Simulation summary

With DFT-r2SCAN, we obtain for CaMgAgSn$_2$ intermetallic (I-4m2) an electrons per atom (filled shells, Ag 4d) of 9.8, a band centre from the Fermi level (filled shells, Ag 4d) of -5.23 eV, an electrons per atom (filled shells, Sn 5s) of 1.6, a band centre from the Fermi level (filled shells, Sn 5s) of -7.80 eV, an electrons per atom (filled shells, Sn 5p) of 3.8 and a band centre from the Fermi level (filled shells, Sn 5p) of -2.57 eV.

With r2SCAN+rVV10, we obtain for AgAuSb4 (P21/c) an electrons per atom (filled shells, Sb 5p) of 3.3 and a band centre from the Fermi level (filled shells, Sb 5p) of -3.13 eV.

With r2SCAN+rVV10, we obtain for PtSO$_4$ (platinum(II) sulfate) (Cc) an electrons per atom (filled shells, Pt 5d) of 8.4, a band centre from the valence band top (filled shells, Pt 5d) of -1.25 eV, an electrons per atom (filled shells, S 3p) of 1.2, a band centre from the valence band top (filled shells, S 3p) of -8.13 eV, an electrons per atom (filled shells, O 2p) of 4.8 and a band centre from the valence band top (filled shells, O 2p) of -5.05 eV.

With DFT-r2SCAN, we obtain for Y5Mg4Ru (P4/mmm) an electrons per atom (filled shells, Y 4d) of 2.4, a band centre from the Fermi level (filled shells, Y 4d) of -1.29 eV, an electrons per atom (filled shells, Ru 4d) of 7.5 and a band centre from the Fermi level (filled shells, Ru 4d) of -1.76 eV.

With r2SCAN+U, we obtain for Fe$_2$TiO$_5$ (ferric titanate) (P1) an electrons per atom (filled shells, Fe 3d) of 5.6, a band centre from the valence band top (filled shells, Fe 3d) of -5.61 eV, an electrons per atom (filled shells, Ti 3d) of 1.9, a band centre from the valence band top (filled shells, Ti 3d) of -3.66 eV, an electrons per atom (filled shells, O 2p) of 5.1 and a band centre from the valence band top (filled shells, O 2p) of -2.93 eV.

Calculations on Cs$_3$Zr$_7$BCl$_{20}$ (R-3c) with r2SCAN+rVV10 yield an electrons per atom (filled shells, Cs 5p) of 6.0, a band centre from the valence band top (filled shells, Cs 5p) of -8.52 eV, an electrons per atom (filled shells, Zr 4d) of 2.7, an electrons per atom (filled shells, B 2p) of 2.5, a band centre from the valence band top (filled shells, B 2p) of -1.98 eV and an electrons per atom (filled shells, Cl 3p) of 5.4.

With r2SCAN+U, we obtain for MgCoCm$_2$O$_6$ (P2$_1$/c) an electrons per atom (filled shells, Co 3d) of 6.9, a band centre from the valence band top (filled shells, Co 3d) of -4.00 eV, an electrons per atom (filled shells, Cm 6d) of 1.2, a band centre from the valence band top (filled shells, Cm 6d) of -3.29 eV, an electrons per atom (filled shells, Cm 5f) of 7.1 and a band centre from the valence band top (filled shells, Cm 5f) of -0.87 eV.

With r2SCAN+rVV10, we obtain for Tl4Bi3SbSe8 (R-3m) an electrons per atom (filled shells, Sb 5s) of 1.9, a band centre from the valence band top (filled shells, Sb 5s) of -8.57 eV, an electrons per atom (filled shells, Sb 5p) of 2.4, an electrons per atom (filled shells, Se 4p) of 4.5 and a band centre from the valence band top (filled shells, Se 4p) of -2.81 eV.